First-principles data

At the r²SCAN with spin–orbit coupling level, mobile electrons in Al2Si2O7 (C2/m, #12) shows a Seebeck coefficient S at T = 900 K and doping concentration 1e+18 cm⁻³ of -527 μV K⁻¹, a Seebeck coefficient S at T = 900 K and doping concentration 1e+19 cm⁻³ of -331 μV K⁻¹ and a Seebeck coefficient S at T = 900 K and doping concentration 1e+20 cm⁻³ of -150 μV K⁻¹.

At the r2SCAN level, Ba2CrO5 (C2/m) shows an ε_inf of 3.82, an ionic part of the relative permittivity of 8.10, an index of refraction (n) of 1.96, a refractive index anisotropy (Δn) of 0.078, a reflectance in the transparent region below the gap of 0.105 and an electronic polarizability αe of 16.8 Å³ per formula unit.

At the r2SCAN level, γ-Nb4N3 (I4/mmm, #139) shows an a-axis CTE at 300 K of 6.0 10⁻⁶/K, a linear thermal expansion coefficient αb at 300 K of 6.0 10⁻⁶/K and a linear thermal expansion coefficient along the c axis at 300 K of 8.9 10⁻⁶/K.

According to r2SCAN, Ti2NiRuSb2 (I-42d, #122) has an elastic constant C11 of 242 GPa, an elastic constant C12 of 103 GPa, an elastic constant C13 of 102 GPa, an elastic constant C33 of 239 GPa, an elastic constant C44 of 69.3 GPa and an elastic constant C66 of 68.3 GPa.

At the HSE06 with spin–orbit coupling level, mobile electrons in LaGaTiO5 (C2/c, #15) shows a Seebeck coefficient S at T = 600 K and doping concentration 1e+18 cm⁻³ of -729 μV K⁻¹, a Seebeck coefficient S at T = 600 K and doping concentration 1e+19 cm⁻³ of -531 μV K⁻¹, a Seebeck coefficient S at T = 600 K and doping concentration 1e+20 cm⁻³ of -341 μV K⁻¹ and a Seebeck coefficient S at T = 600 K and doping concentration 1e+21 cm⁻³ of -183 μV K⁻¹.

According to r2SCAN, HfGeO4 (I41/a, #88) has a conduction-band Fröhlich electron–phonon coupling constant of 2.30, a polaron binding energy for electrons of 171 meV, an electron polaron effective mass of 1.5 m0, a Fröhlich coupling constant α for holes of 4.62, an E_bind of the hole polaron of 358 meV and a mean energy of the longitudinal polar phonons of 72 meV.

At the r2SCAN level, Sc3Cu4Ge2Si2 (Immm, #71) shows a plasma energy ħω_p along a of 3.7 eV, a b-axis plasma energy of 3.2 eV and a ħω_p,c of 2.4 eV.

According to PBEsol with spin–orbit coupling, NbTe3 (Cmcm) has a resistivity temperature coefficient α at 300 K of 0.35 % per K, a 77 K resistivity of 10 μΩ cm, a resistivity of a 8 nm nanowire along the most favorable of the three axes at 300 K of 37 μΩ cm, a current-weighted electron mean free path at 300 K of 4.9 nm, a Drude scattering time τ at 300 K of 10 fs and a κe (Wiedemann–Franz, 300 K) of 13 W m-1 K-1.

According to r²SCAN+rVV10, TlScSe2 (R-3m) has an average frequency weighted by the Tl partial VDOS of 44 cm⁻¹, an average frequency weighted by the Sc partial VDOS of 191 cm⁻¹ and an average frequency weighted by the Se partial VDOS of 131 cm⁻¹.

According to r²SCAN+rVV10 and r²SCAN, Na2ZnGe2Se6 (I4/mcm, #140) has a dominant Raman mode frequency of 212 cm⁻¹, an integrated intensity of the strongest Raman line as a percentage of the total of 48, a Raman efficiency of the strongest peak of 6500 ×10⁻⁹ per cm per sr, a total Raman scattering efficiency of 14000 ×10⁻⁹ per cm per sr and an average electronic permittivity εel of 5.78.

At the HSE06 with spin–orbit coupling level, mobile electrons in ordered Sn0.5Si0.5Se2 (P-42c, #112) shows a Seebeck coefficient S at T = 300 K and doping concentration 1e+18 cm⁻³ of -285 μV K⁻¹, a Seebeck coefficient S at T = 300 K and doping concentration 1e+19 cm⁻³ of -122 μV K⁻¹ and a Seebeck coefficient S at T = 300 K and doping concentration 1e+20 cm⁻³ of -50 μV K⁻¹.

At the r2SCAN level, Zn2GeS4 (I-42m, #121) shows a √⟨u²⟩ per Cartesian component for Zn at 298 K of 0.107 Å, a √⟨u²⟩ per Cartesian component for Ge at 298 K of 0.091 Å and a √⟨u²⟩ per Cartesian component for S at 298 K of 0.099 Å.